Computed values

| Formula | Symmetry | expt. | Functional | Result |
|---|---|---|---|---|
| wurtzite AlN | P63mc | shear modulus 131 GPa (ceramic, average over several tests, plate impact tests), Young's modulus 320 GPa (ceramic, hot isostatically pressed), C11 410 GPa (wurtzite, 300 K), C12 149 GPa, C13 99 GPa (wurtzite, 298 K) | DFT-LDA | polycrystalline shear modulus in the Voigt-Reuss-Hill approximation 128.2 GPa; VRH-averaged elastic modulus E 317.7 GPa; C11 393.9 GPa; C12 133.1 GPa; C13 102.5 GPa |
| Ga₃Al₂As₄Bi | R3m, no. 160 | - | PET-OMat-S (machine-learned potential) | polycrystalline shear modulus in the Voigt-Reuss-Hill approximation 30.00 GPa; VRH-averaged elastic modulus E 76.14 GPa; C11 101.0 GPa; C12 33.53 GPa; C13 29.50 GPa; C33 107.6 GPa |